First-principles data

DFT (LDA) gives Cl incorporated on the S sublattice in Ti5S4 (I4/m) (1 in 12) (remark: doubtful: it includes the strain energy of another functional's geometry) a substitution energy E_sub of 1.05 eV.

DFT-r2SCAN predicts that the (110) surface of Sr3Al2Ge4 (C2/m) (3.9 Å film) has a mean nearest-neighbour distance of 2.657 Å, a film thickness (nucleus to nucleus) of 3.096 Å and a smallest interatomic separation of 2.429 Å.

DFT-HSE06 predicts that Ca3IrIn3Ge2 (P31m) has an electronic DOS in a window of about ±0.4 eV centered on the Fermi energy of 0.431 states/eV per atom.

DFT-HSE06 predicts that TiRh6Al5(010) surface (Cmmm) (19.0 Å film) has an electronic DOS in a window of about ±0.2 eV centered on the Fermi energy of 0.316 states/eV per atom.

AM05 gives a neutral Rh vacancy (site 2 of 3) in Rh3NiAl6 (P3m1) (30-atom cell) an electronic DOS in a window of about ±0.4 eV centered on the Fermi energy of 0.450 states/eV per atom.

DFT-r2SCAN gives the (010) surface of AgBi2S3F (P21/m) (5.9 Å film) an E_surf of 0.38 J m-2.

SCAN+rVV10 gives a neutral P antisite on the Al site (site 2 of 2) in Ga3Al4P7 (R3) (28-atom cell, from the pure elements) (remark: doubtful: it includes the strain energy of another functional's geometry) a formation energy E_f of 3.65 eV.

DFT-PBEsol predicts that A-type Tb2O3(0001) surface (11.5 Å film) has a work function Φ of 3.70 eV. In the lab, Tb2O3 (Ia-3) shows a work function of 2.1 eV (apparent (Richardson) work function, thermionic emission).

vdW-DF2 predicts that Ce2O2S (P-3m1) has an electronic DOS in a window of about ±0.2 eV centered on the Fermi energy of 1.830 states/eV per atom, a spin polarization near EF of 92.45 % and a largest single-site spin moment (m_max) of 0.889 μ_B.

HISS gives Ag incorporated on the Cd sublattice in CdInGaO4 (Cm) (1 in 4) a calculated widest DOS gap near the Fermi level EF of 2.597 eV, a calculated electronic gap between occupied and empty levels of 2.597 eV, a net spin magnetic moment per cell of 1 μ_B and a largest single-site spin moment (m_max) of 0.586 μ_B.

DFT-r2SCAN gives a neutral native Ir interstitial in IrGe4 (C2/c) (30-atom cell, Ir-rich) (remark: doubtful: the cells may differ in a second way, such as a distortion that only some of them made, so their differences needn't come from the stated change) a formation energy E_f of -0.26 eV.

HSE06+D3(BJ) predicts that N incorporated on the Se sublattice (site 4 of 4) in Zr3S2Se4 (P3m1) (1 in 16) (remark: doubtful: it includes the strain energy of another functional's geometry) has a substitution energy E_sub of 1.77 eV.